At the DFT (r2SCAN) level, monoclinic Ca2YRuO6 (Pc) shows an electron mass (along a) of 6.4 m_e, an electron mass (along b) of 7.6 m_e and an electron mass (normal to the ab plane) of 16 m_e.
At the r2SCAN+rVV10 shifted to the HSE06 gap level, tetragonal SrAl2Te4 (I422) shows a refractive index at 589 nm (across c) of 2.73 and a refractive index at 589 nm (along c) of 2.99.
According to hybrid DFT (HSE06), monoclinic MnAlPaO5 (C2/c) has a computed least direct gap of 3.42 eV and a computed band gap with spin-orbit coupling of 3.14 eV.
At the DFT (r2SCAN) level, tetragonal Ba2IrH5 (I4mm) shows a volume of 16.4 Å³ per atom.
According to r2SCAN+rVV10 shifted to the HSE06 gap, monoclinic CuPO3F·2H2O (P2_1/c) has a refractive index at long wavelengths of 1.54, an electronic permittivity of 2.38, a refractive index at 589 nm of 1.56, a birefringence at long wavelengths of 0.071, a birefringence at 589 nm of 0.081 and a Abbe number of 43.
At the DFT (r2SCAN) level, monoclinic Ca2Ag2Au (C2/m) shows a nearest neighbours (Ag–Ag) of 2.79 Å, a nearest neighbours (Ag–Au) of 2.79 Å, a nearest neighbours (Ca–Ag) of 3.05 Å and a nearest neighbours (Ca–Au) of 3.09 Å.
According to r2SCAN+U, CoSb3(PO4)6 (P1) has a magnetisation of 0.11 T.
According to r2SCAN+rVV10, triclinic C5H11Cl2O3V (P-1) has an elastic constant (C24) of 0.1 GPa, an elastic constant (C25) of 1.5 GPa, an elastic constant (C26) of 0.7 GPa, an elastic constant (C34) of -1.3 GPa, an elastic constant (C35) of -3.0 GPa and an elastic constant (C36) of 0.6 GPa.
At the DFT (r2SCAN) level, LaPd2Bi (Pmmn) shows a nearest neighbours (La–Pd) of 2.87 Å and a nearest neighbours (Pd–Bi) of 2.89 Å.
According to GW (G0W0@r2SCAN), rhombohedral NiSnO3 (R-3) has a computed least direct gap of 2.89 eV, a quasiparticle weight at valence top of 0.69 and a quasiparticle weight at conduction bottom of 0.81.
According to DFT (r2SCAN), tetragonal Ta5GaSi2 (I4/mcm) has a plasma frequency of 2.74 eV, a rms Fermi velocity of 4.75 ×10⁵ m/s, a resistivity times mean free path of 32.6 ×10⁻¹⁶ Ω m², a lowest plasma frequency of 2.58 eV, a highest plasma frequency of 3.03 eV and a resistivity times mean free path along best axis of 27.0 ×10⁻¹⁶ Ω m².
At the DFT (r2SCAN) level, AgBi2SbO6 (R3) shows a nearest neighbours (Sb–O) of 1.97 Å, a nearest neighbours (Ag–O) of 2.26 Å and a nearest neighbours (Bi–O) of 2.27 Å.
At the hybrid DFT (HSE06) level, NbHS2 (R3m) shows a computed least direct gap of 2.75 eV and a computed band gap with spin-orbit coupling of 2.36 eV.
According to r2SCAN+U, A-site-ordered perovskite ErCu3Fe4O12 has a distance to the next valence band of its spin of 0.00 eV.
According to r2SCAN+rVV10 shifted to the HSE06 gap, triclinic C8H5BrO4 (P-1) has an onset of direct absorption at 1 per μm of 4.13 eV, a computed onset above band gap of 0.07 eV, an onset of direct absorption at 10 per μm of 4.17 eV, a direct absorption at 589 nm of 0.00 per μm and an efficiency of an ideal solar cell 0.5 μm thick by direct absorption of 0.0 %.
At the DFT (r2SCAN) level, orthorhombic TiTa2B4 (Immm) shows a states at Fermi level with spin-orbit coupling of 0.18 per eV per atom and a cohesive energy with spin-orbit coupling of 7.32 eV/atom.